BaSr2Te3 (space group Immm) by r2SCAN+rVV10 and r2SCAN => Fröhlich polaron coupling constant for holes 1.80, hole-polaron binding energy Eb 35 meV, polaron-renormalised hole mass 0.79 m_0, mean longitudinal optical phonon energy 19 meV
RhPS4 (space group P-1) by r2SCAN+rVV10 and r2SCAN => Fröhlich polaron coupling constant for holes 0.487, hole-polaron binding energy Eb 19 meV, mean longitudinal optical phonon energy 39 meV
Pr2O2(CN2) (space group P-3m1) by r2SCAN meta-GGA => Fröhlich polaron coupling constant for holes 5.40, hole-polaron binding energy Eb 351 meV, polaron-renormalised hole mass 22 m_0, mean longitudinal optical phonon energy 60 meV
La3SiO2N3 (space group Fmm2) by r2SCAN meta-GGA => Fröhlich polaron coupling constant for holes 2.45, hole-polaron binding energy Eb 130 meV, polaron-renormalised hole mass 1.7 m_0, mean longitudinal optical phonon energy 51 meV